First-principles data

formula; space group; system; method; mean radial displacement of the defect's first coordination shell (positive outward) [angstrom]; maximum host-atom displacement [angstrom]
NiAg8In5; No. 6; neutral vacancy on the indium sublattice (VIn) (site 5 of 5), 28-atom supercell; r²SCAN; -0.070; 0.171
AgPS4; No. 2; neutral vacancy on the sulfur sublattice (VS) (site 2 of 4), 36-atom supercell; r2SCAN+D3(BJ); -0.301; 2.713
glaserite-type K3ScV2O8; -; neutral vacancy on the oxygen sublattice (v_O) (2-fold site), 42-atom supercell; r²SCAN; 0.083; 0.254
Pd5AuCu2; No. 139; neutral vacancy on the gold sublattice (VAu), 32-atom supercell; r²SCAN; -0.061; 0.087
Sc2PtPd; P4/mmm; neutral Pd-on-Pt antisite, 32-atom cell; r²SCAN; 0.013; 0.021
ScNbSi; No. 129; neutral vacancy on the scandium sublattice (VSc), 24-atom supercell; r²SCAN; 0.029; 0.040
InGa5P6; No. 25; neutral phosphorus-on-gallium antisite defect (PGa) (site 3 of 3), 24-atom supercell; r²SCAN; 0.040; 0.064
Zr4Ru7Ge6; No. 229; neutral vacancy on the ruthenium sublattice (VRu) (12-fold site), 34-atom supercell; r²SCAN; -0.026; 0.093
KAuSe2; No. 127; neutral vacancy on the potassium sublattice (VK), 32-atom supercell; r²SCAN; -0.019; 0.341
La3ScO6; No. 38; neutral vacancy on the lanthanum sublattice (VLa) (site 2 of 2), 30-atom supercell; r²SCAN; 0.249; 0.561
Pb3SnS4; No. 38; neutral tin-on-sulfur antisite defect (SnS) (next to 3 Pb and 2 Sn), 24-atom supercell; r2SCAN+rVV10; 0.070; 0.231
Ga7PAs6; Cm; neutral As vacancy (site 2 of 6), 28-atom cell; r²SCAN; -0.197; 0.619